Q: What does HSE06 with spin-orbit coupling give for NaCuTe (sodium copper telluride) [P4/nmm]?
A: The theoretical band gap Eg is 1.52 eV.

Q: What does r²SCAN+rVV10 give for Na2LuBiS4 [P2/m]?
A: The enthalpy of formation is -1.51 eV/atom.

Task: estimate the r²SCAN+rVV10 result for CsNaZrO3 (cesium sodium zirconium oxide) [Cmcm].
Answer: shear modulus G 24 GPa and elastic modulus 63 GPa

Task: estimate the G₀W₀@r²SCAN (with r²SCAN's spin-orbit coupling added) result for (H3O)2Sr(SO4)2 [R-3].
Answer: theoretical Eg^dir (G0W0+SOC) 9.81 eV and theoretical minimum direct gap minus fundamental gap from G0W0 with spin-orbit coupling 0.10 eV